Calculated properties

crystal; symmetry; case; functional; remark; result
HfZrO4; Pc; defect pair of the O vacancy and a W dopant on a Hf site (VO–WHf), polar orthorhombic phase, Hf and Zr in alternate (001) planes, charge +3, spin 1/2, on the O site with 2 Hf and 2 Zr at a mean 2.19 Å, about C1 symmetry, nucleus: Zr with 7 O at 2.03 to 2.32 Å, 3.4 Å from the atom with the most spin; HSE06 hybrid DFT; "hardly checked against measurements for such a metal; the isotropic part is numerically unsure by about 3 MHz; the isotropic part lacks core polarization"; isotropic component of the ⁹¹Zr hyperfine tensor -25.0 MHz
dicobalt hexacarbonyl tert-butylacetylene adsorbed on α-cristobalite SiO2(101) with 4.9 F per nm²; -; molecular adsorption, coverage 0.61 nm⁻²; ωB97M-V//r²SCAN+rVV10; not checked against measurements; electronic adsorption energy ΔE_ads, exothermic negative -0.76 eV
fluorinated rutile SnO2(110), with 9.3 F per nm²; -; ligand transfer F* + AlCl(CH3)2 → Cl* + AlF(CH3)2, which hands Cl to a top Sn atom (originally bonded to 5 O and 1 F), 1.29 nm² cell; r²SCAN+rVV10; "this method missed its lab check on barriers; a barrierless path may exist; a higher saddle may lie on the way; a lower path may exist; its electronic state is in doubt; other bonds change too; sensitive to the slab's thickness; the path was followed in a higher electronic state; the products lie above the transition state; the saddle covers only part of the step"; overall energy barrier, desorption included (largest energy rise from any state to any later state) 1.79 eV
clean (10-10) surface of AlN; -; "reaction Si2H6(g) → SiH3* + SiH3* (dissociative adsorption; SiH3 goes to the N atom and SiH3 to the Al atom) at two top atoms that face each other across a trough (bare Al and bare N), cell area 1.23 nm²"; r²SCAN+rVV10; "not checked against measurements; other bonds change too; the product isn't quite the equation's"; E(product) − E(separated reactants) -2.18 eV
gaseous GeMe(OMe); -; name: methoxo(methyl)germanium; binary-encounter-Bethe (BEB) theory on G0W0 levels//ωB97X-D3(BJ); not checked against measurements; "Maxwellian EII rate coefficient at kT_e = 2 eV 4.4e-16 m³/s; Maxwellian EII rate coefficient at kT_e = 3 eV 3.1e-15 m³/s; Maxwellian EII rate coefficient at kT_e = 5 eV 1.8e-14 m³/s; Maxwellian EII rate coefficient at kT_e = 10 eV 8.7e-14 m³/s"
C; Fd-3m; W on C's site, net spin 0 μB at charge +2 and 1 μB at charge +1; HISS; -; "configuration coordinate displacement ΔQ for the +2/+1 transition 7.13 amu^½ Å; largest atomic displacement between the +2 and +1 charge states 0.50 Å"
β-Si3N4(0001) terminated with 6.0 NH2 and 6.0 NH groups per nm²; -; "reaction N-Zr(NMe2)3* + NH3 → N-Zr(NH2)(NMe2)2* + HNMe2 (co-reactant's ligand exchange; following N-H* + Zr(NMe2)4 → N-Zr(NMe2)3* + HNMe2; the grafted Zr is bonded to one NH and one NH2 of the surface), 1.50 nm² supercell"; transition-state theory on ωB97M-V//r²SCAN+rVV10; r2SCAN+rVV10 missed its lab check on barriers; "common logarithm of the rate constant in s⁻¹ for the adsorbed reactant to cross the barrier at 300 °C 3.0; common logarithm of the rate constant in s⁻¹ for the adsorbed reactant to cross the barrier at 400 °C 4.3"
W(110) with no preadsorbed species; -; "band of the W-O stretch of O bonded to Mo and W (mixed with the Mo-O stretch of O bonded to Mo and W; one mode per cell) at the reacting site after the step MoO2Cl2 → MoOCl2* + O*, 1.1 nm² surface cell"; r²SCAN+rVV10; "not checked against measurements; the product may have lower forms"; surface-normal component of the infrared intensity per cell 1.7 km/mol
substitutional Mn impurity at a lattice site 4.4 Å beneath the (10-11) surface of Ru; -; -; rev-vdW-DF2; -; "vertical position of Mn above the clean surface's outermost atoms -4.39 Å; off-site displacement of Mn 0.02 Å; distance from the manganese atom to its nearest ruthenium neighbor 2.61 Å; Mn Bader charge 0.47 e; change in the total magnetic moment of the slab 0.9 Bohr magnetons; maximum atomic displacement d_max in the host 0.05 Å"
N at the O site near the SiO2-on-GaN polar-face interfaces; -; 2.6 Å into the amorphous SiO2 from interface 2, the N face, (000-1), of GaN against SiO2, at a site bonded to 2 Si, Fermi level at the VBM of GaN, against N2 molecules and O2 molecules; HISS; "one site in one model; includes a wider rearrangement of the stack; not checked against measurements"; E_form(q = +3) 2.12 eV
ZrC; Fm-3m; interstitial F (F_i) diffusion, ground state F on a C site with the C atom pushed out, 1 bar each of HF and H2, dilute limit, no compound formation; r²SCAN+rVV10 + harmonic transition-state theory on rescaled r²SCAN geometries and vibrations; "not checked against measurements; reaching this path from the most stable site may cost more"; "common logarithm of the permeability coefficient in atoms per metre per second at 100 °C -50.3; common logarithm of the permeability coefficient in atoms per metre per second at 400 °C -19.9; common logarithm of the permeability coefficient in atoms per metre per second at 800 °C -5.8"
argutite (GeO2); -; defect pair of the Ge vacancy and a Si dopant on a Ge site (VGe–SiGe), charge -3, spin 1/2, about C1 symmetry, nucleus: Ge with 6 O at 1.74 to 1.95 Å, 1.93 Å from the atom with the most spin; HSE06 hybrid DFT; the isotropic part lacks core polarization; "germanium-73 hyperfine tensor eigenvalue closest to zero 8.95 MHz; intermediate-magnitude principal value of the ⁷³Ge hyperfine tensor 8.98 MHz; ⁷³Ge principal hyperfine coupling constant (largest in magnitude) 9.76 MHz"
Ba-doped polar orthorhombic HfO2 (Pca2₁) with Ba on 6.25% of cation sites and charge-compensating vacancies on 3.12% of O sites; -; (111) film biaxially strained by -2%, one Hf30Ba2O62 SQS, P reversal in 32 f.u., lowest path found, path unconstrained; r²SCAN+rVV10; -; "volume per cation at the transition state 33.34 Å³; calculated bandgap (at the transition state) 4.45 eV"
intermediate of the gas-phase ligand exchange WO2Cl2 + Al(N(CH3)2)3 → WO2(N(CH3)2)Cl + Al(N(CH3)2)2Cl; -; S = 0, new bonds formed and old bonds not yet broken; PBE0-D3(BJ)//ωB97X-D3(BJ); not checked against measurements; enthalpy at 298 K with respect to the infinitely separated reactants -143.6 kJ mol⁻¹
a-InGaZnO (In:Ga:Zn = 1:4:1); -; "Zn atom (bonded to 4 O; 3.87 Å from the defect) at an O vacancy (charge 0; the missing O was bonded to 1 In and 2 Ga; nearest metals In at 1.2 Å, Ga at 1.6 Å, Ga at 3.2 Å, Ga at 3.3 Å and Ga at 3.4 Å)"; r2SCAN meta-GGA; "such values missed their lab check; a learned potential made the glass; includes a lasting rearrangement of the glass"; "⁶⁷Zn quadrupole coupling C_Q (eQV_zz/h) 27.8 MHz; asymmetry η_Q of the quadrupole coupling tensor 0.83"
LiNbO3-type LiTaO3; -; Nb dopant on a Li site (NbLi); G0W0 from r²SCAN + r²SCAN relaxation energies; "less sure for a partly filled d or f shell; an unsure finite-size correction; the host's gap is unsure; not converged with the cell's size; not checked against measurements"; transition level ε(4+/3+) measured from the VBM 4.00 eV
Ta4N5; I4/m; interstitial Cd (Cd_i) diffusion; PBEsol on r²SCAN geometries; "not checked against measurements; a lower path may be missing"; "migration barrier E_m (∥ [001]) 4.37 eV; upper limit on the migration energy for diffusion in all three dimensions 5.41 eV; solution energy at the highest saddle point, relative to bulk Cd 8.69 eV"
NiSi; Pnma; random substitution of silicon by gallium, 24% of Si sites, equivalent to 12.0 per 100 total lattice sites; LDA on PBEsol geometries; a cell changed shape, which a film might not allow; Fermi-level DOS per atom 0.25 states/(eV atom)
Ir(100): cyclo[CCCH2CH2CCHCH2CH2]* → cyclo[CCCH2CH2CCCH2CH2]* + H*; -; -; rev-vdW-DF2; this method missed its lab check; transition-state energy relative to the adsorbed reactant 0.11 eV
the gas-phase dissociative ionization e⁻ + HfCl3(hmds) → HfCl3 + hmds⁺ (rearranged) + 2 e⁻; -; hmds: bis(trimethylsilyl)amido; r²SCAN-D4//ωB97X-D3(BJ); not checked against measurements; thermochemical threshold at 0 K 10.56 eV
bare InP (110) substrate; -; "O atom (bonded to Ru, and to In of the surface; one of 2 alike) of intact adsorbed RuO4, coverage 0.68 × 10¹⁴ cm⁻²"; r²SCAN on r²SCAN+rVV10 geometries; "partly dissociated, with a bond stretched by over 18%; at best metastable, as a reacted form is lower"; "ground-state Bader charge of O -0.82 e; range of initial-state O 1s core-level shifts among like atoms (max − min) 0.05 eV"
bare Cu2O(111) slab; -; recoil ejection of O from the surface, one trajectory with 7.456 eV imparted along the outward normal to O lying 1.14 Å below the uppermost atom and held to the surface by 4 O-Cu bonds, 1.24 nm² surface cell at 0 K; r²SCAN molecular dynamics; -; "rise in potential energy 5.78 fs into the simulation 0.65 eV; rise in potential energy 11.86 fs into the simulation 1.37 eV; rise in potential energy 17.33 fs into the simulation 2.60 eV; rise in potential energy 25.28 fs into the simulation 4.51 eV; rise in potential energy 36.19 fs into the simulation 5.42 eV; rise in potential energy 48.06 fs into the simulation 5.65 eV"
W-doped MgZnO2 (Pmc2₁) with 3.12% of the Mg sites replaced by W (6.6×10²⁰ cm⁻³); -; ordered alloy host, neutral dopants in a periodic supercell, lattice fixed at undoped r2SCAN values, C_s site, without spin-orbit coupling; LAK on r²SCAN geometries; "not checked against measurements; another form is close in energy, and other methods may prefer it"; "calculated centre of gravity of the majority-spin impurity band in the band gap above the top of the valence band 2.12 eV; calculated energy of the in-gap impurity band bottom in the majority-spin channel with respect to the valence band edge 2.01 eV; calculated upper edge of the majority-spin impurity band in the gap, measured from the valence band maximum 2.22 eV; electron occupancy of the in-gap impurity band in the majority-spin channel 100 %; fraction of the majority-spin in-gap impurity band localized on W 64 %; total projected weight on W's neighbors of the in-gap impurity states in the majority spin channel 20 %"
the reaction Al(CH3)2Cl* → Al(CH3)Cl* + CH3* on Al-terminated γ-TiAl(110) precovered with 3.7 CH3CH(CH3)O per nm²; -; 1.37 nm² cell; harmonic transition-state theory on rev-vdW-DF2; "this method missed its lab check on clean surfaces' barriers; an adsorbed state may be short-lived; the layer rearranges into a higher form than its reference, and a lower one may exist; the search may have missed a lower arrangement of the layer; no saddle, as the path falls straight to the products; may be too fast, as any rise to the separated fragments isn't counted"; "log₁₀ of the forward rate constant k_f (s⁻¹) at 200 °C 7.1; log₁₀ of the forward rate constant k_f (s⁻¹) at 300 °C 7.5; log₁₀ of the forward rate constant k_f (s⁻¹) at 400 °C 7.8"
4H-SiC; -; defect pair of interstitial O and a Mg dopant on a Si site (O_i–Mg_Si), 4H polytype, charge -1, spin 1/2, on the quasi-cubic site of Si, about Cs symmetry, nucleus: Si with 1 O at 1.63 Å and 3 C at 1.84 to 1.85 Å, 2.63 Å from the atom with the most spin; r²SCAN on HSE06 geometries; the isotropic part lacks core polarization; "²⁹Si Fermi contact term -60.6 MHz; b(²⁹Si) (A∥ = a + 2b) -4.17 MHz"
a free-standing (001) film of 6 cation layers cut from monoclinic (P21/c) ZrO2; -; 2×1 cell, bare, doped with 2 N for O and 1 O vacancy per 54 Å² cell, dopants in the middle layers; r²SCAN+rVV10; "not checked against measurements; the doped film is only metastable"; "N solution energy E_sol (NH3 as source, H2O as by-product) 3.249 eV per N; magnitude of the change in the vacuum-level step ΔE_vac due to doping 0.15 eV"
single Cu adatom on Cu(110) under 3% biaxial compressive strain; -; -; r²SCAN+rVV10; not checked against measurements; barrier for replacement of a surface-layer atom by the adatom (exchange process) 0.248 eV
Si dangling bond (backed by three C) with added NH2 near the interface of nitrided SiO2 on the polar faces of 4H-SiC; -; nitrided SiO2/4H-SiC interface 1 (Si face, (0001)), 0.7 Å into the 4H-SiC; HISS; "one site in one model; one charge is only metastable; a lower structure may be missing; the passivant also bonds to other atoms; its rebonding leaves an atom further out short of a bond; its depth differs with its charge; the same calculation in HSE06 missed its lab check"; "E_t − E_v (+2/0), 4H-SiC -0.19 eV; E_t − E_v (+1/0), 4H-SiC -2.38 eV"
adsorbate-free InAs(110); -; band of the In-Cl stretch of Cl bonded to In (one mode per cell) at the reacting site after the step MoO2Cl2 → MoO2Cl* + Cl*, 1.6 nm² surface cell; DFT (PBEsol); the product may have lower forms; d_avg of the bonds involved in the stretching mode 2.382 Å
InGaZnO4 (R3m) with Re on 11.1% of the Ga sites (1.4×10²¹ cm⁻³); -; crystal with Ga and Zn in separate layers, periodic array of neutral dopants, at the undoped r2SCAN lattice, site symmetry m, no spin-orbit coupling; r2SCAN meta-GGA; "not checked against measurements; another form is close in energy, and other methods may prefer it"; "change in VBM energy due to doping, with the host atom cores as reference -0.033 eV; valence-band-edge spectral weight after doping 91 %; Re character of the VBM 0.9 %; E_v(minority spin) − E_v(majority spin) 0.036 eV"
bixbyite In2O3; Ia-3; Ga on In's site next to Si on In's site, charge +1, on the In site with 6 O at 2.13 to 2.23 Å, atom: Ga with 5 O at 1.91 to 2.18 Å, part of the defect; HSE06 ΔSCF on r²SCAN geometries; such values missed their lab check, which had only other elements; Ga 2p core-level binding energy shift relative to substitutional Ga on the In site in charge state 0 0.26 eV
the aqueous cleavage of the Si-Ge bond of SiH(GeH3)(OH)-GeH3 (a cluster model of SiGe) by F⁻ with NH4⁺; -; 3 further explicit waters, etchant at 1 mol/L, its parts already together, associative path; PBE0-D3(BJ)/SMD//B3LYP-D4; "this method missed its lab check; no saddle was found, so a constrained structure stands in for it"; G_rel of the 1st TS (forming Si–F bond, 25 °C, zero at separated reactants) 35.9 kJ mol⁻¹